Simulation summary

* amorphous Ga-Zn mixed oxide with a molar Ga-to-Zn ratio of 1:5, Zn atom (bonded to 4 O at 1.94 to 2.00 Å) (the 3rd highest in coupling of 3 such), quenched structure 7, no defects: r2SCAN meta-GGA (remark: such values missed their lab check; a learned potential made the glass) ⁶⁷Zn quadrupole coupling constant (C_Q) -11.3 MHz, η (EFG) 0.76
* V_O–H complex near the m-HfO₂(001)/a-SiO₂ interface, depth in a-SiO₂ = 0.6 Å, relative to interface 1: HSE06 hybrid DFT (remark: one site in one model; not checked against measurements) hydrogen binding energy (positive when bound, relative to the free atom) for a charge-conserving reaction at q = +1 3.58 eV, hydrogen binding energy (positive when bound, relative to the free atom) for a charge-conserving reaction at q = 0 1.85 eV
* gas-phase dissociative ionization e⁻ + Ni(OH)(dmamp) → Ni(OH)⁺ + dmamp + 2 e⁻, dmamp: 1-dimethylamino-2-methyl-2-propoxo: ωB97M-V//ωB97X-D3(BJ) (remark: not checked against measurements) thermochemical threshold at 0 K 12.80 eV
* Ir(111) (clean surface), ordered monolayer of the phosphonic acid C6H7O3P (R-PO(OH)2 → RPO3* + H2, R = phenyl), areal density 4.49 nm⁻², 2-molecule supercell: r²SCAN+rVV10 on rev-vdW-DF2 geometries (remark: not checked against measurements; a thicker slab probably binds a little more strongly) per-molecule reaction energy ΔE_r (from the uncoated surface and gaseous reactant, ΔE_r < 0 favorable) -1.54 eV